DFT results

Compound  Method  Distance to the closest Pd atom at the foot of the step [Å]  Bader charge at the foot of the step [e]  Magnitude of the Hirshfeld-partitioned spin moment at the step foot [μB]
single Cu adatom at an A step (with a square microfacet) of Pd(111)  DFT (PBEsol)  2.47  0.23  0.00